Computed values

clean Si-Co-Si trilayer-terminated CoSi2(111), surface Si atom (bonded to 3 Co, and to N of the adsorbate; 0.1 Å above the adsorbate-free surface's top heavy atom) beside reacted SiH2(NEt2)2 (split into C8H21N2Si (on Co and Si) and H (on Co)), at a coverage of 0.91/nm²
functional: PBEsol ΔSCF on r2SCAN+rVV10 geometries
remark: its lab check passed, but had no case like this; other products may be lower
EB(Si 2p3/2) (EF = 0, calibrated to one experimental line): 99.69 eV
XPS chemical shift of Si 2p3/2 from the substrate component: 0.11 eV

hydroxylated α-Al2O3 (0001) facet with bridge-bonded OH at a surface concentration of 15.3/nm², Si atom (in C4H12NSi; bonded to 2 H and N, and to O of the surface) of the adsorbed product of the step O-H* + SiH2(NHtBu)2 → O-SiH2(NHtBu)* + tBuNH2, at a coverage of 0.73/nm²
functional: r2SCAN ΔSCF on r2SCAN+rVV10 geometries
remark: its lab check passed, but had no case like this; the product may have lower forms
Si 2p3/2 core-level binding energy (CLBE, from the surface's pre-adsorption vacuum level, aligned to one measured peak): 105.57 eV

AlN(10-10), with one NH2 on each top Al and one H on each top N, Si atom (in C3H9Si; bonded to 3 C, and to N of the surface) of the adsorbed product of the step N-H* + SiMe3(NMe2) → N-SiMe3* + HNMe2, coverage 1.08 per nm²
functional: HSE06 ΔSCF on r2SCAN+rVV10 geometries
remark: its lab check passed, but had no case like this; the product may have lower forms
Si 2p3/2 core-level binding energy (CLBE, from the surface's pre-adsorption vacuum level, aligned to one measured peak): 104.68 eV

2×1-reconstructed Si(100) slab with both atoms of every dimer singly H-terminated, surface Si atom (bonded to H and 2 Si, and to C of the adsorbate; 0.1 Å above the adsorbate-free surface's top heavy atom) beside reacted GaMe3 (split into C2H6Ga (on Si) and CH3 (on Si)), at a coverage of 0.85/nm²
functional: PBEsol ΔSCF on r2SCAN+rVV10 geometries
remark: its lab check passed, but had no case like this; other products may be lower
Si 2p3/2 core-level binding energy (CLBE, from the surface's pre-adsorption vacuum level, aligned to one measured peak): 104.43 eV
XPS chemical shift of Si 2p3/2 from the substrate component: 0.44 eV